Calculated properties

Within r2SCAN+rVV10, monoclinic (P21/c) Hf0.5Zr0.5O2 with Be on 3.12% of the cation sites and compensating vacancies on 1.56% of the O sites (clamped to the polar phase's (001) plane at 0% biaxial strain, in its own lowest orientation, one quasi-random Zr16Hf15BeO63 cell) is found to have a mean Bader charge on Be atoms of 1.76 e, a mean Bader charge on Hf atoms of 2.72 e, a mean Bader charge on Zr atoms of 2.68 e and a mean Bader charge on O atoms of -1.36 e.